Computed values

hydroxylated α-Al2O3 (0001) facet with bridge-bonded OH at a surface concentration of 15.3/nm², C atom (in a molecule with no bond to the surface; bonded to 3 H and C; one of 6 alike) of intact adsorbed Ir(acac)3, surface concentration Γ = 0.73 nm⁻² by HSE06 ΔSCF on r²SCAN+rVV10 geometries (remark: not checked against measurements) -> core-level C 1s binding-energy shift (relative to C bonded to 3 H and C in gaseous Ir(acac)3) -0.84 eV
Al(111) (clean surface), C atom (in C6H18N3Sn; bonded to 3 H and N; one of 6 alike) of reacted Sn(NMe2)4 (split into C6H18N3Sn (on Al) and C2H6N (on Al)), surface concentration Γ = 0.91 nm⁻² by PBEsol ΔSCF on r²SCAN+rVV10 geometries (remark: not checked against measurements; other products may be lower) -> work-function-corrected C 1s binding energy shift (adsorbate-free surface Φ added) from C bonded to 3 H and N in tetrakis(dimethylamido)tin(IV) vapour -1.44 eV